First-principles data

We ran HSE on Cu2AsSe2S (space group Cmc21) and found that its theoretical band gap E_g is 0.00 eV.